First-principles data

Task: estimate the r²SCAN+D3(BJ) result for a two-dimensional crystal of NbPtS2Se2 (Pm) (3 monolayers).
Answer: electronic density of states near the Fermi level (within about 0.2 eV) 0.522 states/eV per atom

Task: estimate the DFT-r2SCAN result for Sn substituting for In in AgZnIn (P3m1) (1 in 9) (remark: doubtful: the cells may differ in a second way, such as a distortion that only some of them made, so their differences needn't come from the stated change).
Answer: mean dopant–neighbour distance over the 12 closest atoms 3.103 Å